amorphous TiO2 substrate (OH coverage 4.1 nm⁻²) on which Mo(C6H6)2 has reacted to give surface-bound Mo(C6H6) and free C6H6, reaction Mo(C6H6)* + H2 → MoH(C6H6·H)*, A = 1.46 nm² per cell / r²SCAN+rVV10 (remark: one patch of a glass that a learned potential made; the precursor's own reaction is doubtful; the product is barely a minimum; the reference surface relaxed to a lower form) / length of the new H-C bond in the product 1.27 Å / length of the new Mo-H bond in the product 1.75 Å
H/Ge(100)-(2×1) at one H per dimer atom, reaction Ge-H* + Ru(tmm)(CO)3 → Ge-Ru(CO)3(tmm·H)* (Ru(tmm)(CO)3 = tricarbonyl(trimethylenemethane)ruthenium), A = 1.28 nm² per cell / r²SCAN+rVV10 / length of the new H-C bond in the product 1.09 Å / length of the new Ru-Ge bond in the product 2.68 Å
model of the native oxide film on cobalt, wurtzite CoO(0001) with bridging OH at a surface density of 5.7 nm⁻², reaction O-H* + Ru(PhEt)(Et-chd) → O-Ru(PhEt)(Et-chd·H)* (Ru(PhEt)(Et-chd) = (1-ethyl-1,4-cyclohexadiene)(ethylbenzene)ruthenium), A = 1.40 nm² per cell / r²SCAN+rVV10 / length of the new H-C bond in the product 1.10 Å / length of the new Ru-O bond in the product 2.11 Å
α-cristobalite SiO2(101) with 4.9 single silanols per nm², reaction O-H* + Ru(tmm)(CO)3 → O-Ru(CO)3(tmm·H)* (Ru(tmm)(CO)3 = tricarbonyl(trimethylenemethane)ruthenium), 1.63 nm² cell / r²SCAN+rVV10 / length of the new H-C bond in the product 1.08 Å / length of the new Ru-O bond in the product 2.08 Å